Calculated properties

DFT-PBEsol predicts that Ga$_2$O$_3$ (space group C2/m) (isostructural with β-Ga2O3, a > c > b, 104° between a and c, shear plane (100), shear direction [010], remaining stresses relaxed) (remark: not checked against measurements; the functionals may not fail in the same way; in r2SCAN an instability sets in before the peak; the crystal gives way abruptly) has a critical engineering shear strain at the stress peak of 16.6 %. DFT (r2SCAN) predicts that HfO$_2$ (space group P2$_1$/c) (baddeleyite form, lattice parameters a < b < c, monoclinic angle β = 100°, under (011)[100] shear stress only) (remark: not checked against measurements; the functionals may not fail in the same way; the crystal gives way abruptly) has a critical engineering shear strain at the stress peak of 11.8 %. DFT-PBEsol predicts that GaN (space group P63mc) (wurtzite structure, in shear on (10-10) along [-12-10], other stresses relaxed) (remark: not checked against measurements) has a critical engineering shear strain at the stress peak of 28 %. DFT (r2SCAN) predicts that MgO (space group Fm-3m) (in shear on (111) along [11-2], other stresses relaxed) (remark: not checked against measurements; in r2SCAN an instability sets in before the peak) has a critical engineering shear strain at the stress peak of 38.5 %. DFT-PBEsol gives GaAs (space group F-43m) (under (111)[11-2] shear, all other stress components relaxed) (remark: not checked against measurements) a critical engineering shear strain at the stress peak of 28 %. DFT (r2SCAN) predicts that W (space group Im-3m) (under (123)[11-1] shear, all other stress components relaxed) (remark: not checked against measurements) has a critical engineering shear strain at the stress peak of 22.5 %. DFT-PBEsol gives TaN (space group P-6m2) (structure type WC, shear plane (11-22), shear direction [11-2-3], other σ$_{ij}$ = 0) (remark: not checked against measurements) a critical engineering shear strain at the stress peak of 24.5 %. DFT (r2SCAN) predicts that TiN (space group Fm-3m) (under (110)[001] shear, all other stress components relaxed) (remark: not checked against measurements; in r2SCAN an instability sets in before the peak) has a critical engineering shear strain at the stress peak of 38.5 %. RPBE gives SiO$_2$ (space group P3$_1$21) (α-quartz type, relaxed shear deformation along [-12-1-3] on (01-11)) (remark: not checked against measurements; another distortion may set in much earlier; the indices depend on the axes' setting, which may be turned 180° about c from the usual one; the crystal gives way abruptly) a critical engineering shear strain at the stress peak of 33.2 %. DFT (r2SCAN) predicts that Ta (space group Im-3m) (in shear on (110) along [1-11], other stresses relaxed) (remark: not checked against measurements; the structure may change to another form before the highest stress) has a critical engineering shear strain at the stress peak of 21 %. DFT-PBEsol predicts that Ti (space group P6$_3$/mmc) (under (0001)[2-1-10] shear, all other stress components relaxed) (remark: not checked against measurements; in r2SCAN the structure is unstable, or nearly so, even before it's strained; sensitive to the electronic smearing; earlier instabilities weren't tested) has a critical engineering shear strain at the stress peak of 17.5 %. DFT-PBEsol gives Si (space group Fd-3m) (in shear on (110) along [001], other stresses relaxed) (remark: not checked against measurements) a critical engineering shear strain at the stress peak of 28 %. DFT-PBEsol gives Si$_3$N$_4$ (space group P6$_3$/m) (β-Si$_3$N$_4$ type, pure shear stress on the (11-20) plane in the [0001] direction) (remark: not checked against measurements) a critical engineering shear strain at the stress peak of 26.2 %. RPBE predicts that NiAl (space group Pm-3m) (under (123)[11-1] shear, all other stress components relaxed) (remark: not checked against measurements) has a critical engineering shear strain at the stress peak of 28 %.